Relaxed structures from a DFT study of the aqueous cleavage of the Si-O bond of Si((CH2)3NH2)(OH)2-OSiH3 (a cluster model of a low-k film or a silane's monolayer) by F⁻; 3 further explicit waters

They can include metastable forms and fragments. Learned potentials proposed many of the starting structures.

A reactant or product on its own (3 C, 1 F, 10 H, 1 N, 2 O and 1 Si atoms, singlet), relaxed in B3LYP-D4 in a continuum of water:
18
pbc="F F F"
N -1.693 0.637 0.75
C -1.692 -0.521 -0.169
C -0.581 -0.453 -1.22
C 0.847 -0.76 -0.715
Si 1.652 0.485 0.389
O 3.11 -0.089 0.873
O 0.74 0.946 1.649
F 1.958 1.821 -0.503
H -2.406 0.511 1.473
H -1.957 1.485 0.241
H -1.57 -1.431 0.44
H -2.664 -0.606 -0.686
H -0.614 0.534 -1.716
H -0.834 -1.188 -2.001
H 1.518 -0.895 -1.582
H 0.849 -1.727 -0.182
H 3.61 0.379 1.559
H -0.274 0.871 1.4
